First-principles data

Calculations on As for Si in plane 3 (site 1, with 4 Si as neighbours) at a contact of amorphous Zr0.50Si0.50 on Si, sample 1 with r2SCAN (VASP, relaxed) yield a segregation energy relative to the bulk of -0.663 eV, an electron SBH shift of -0.550 eV and an excess volume introduced by the dopant of 1.52 Å3.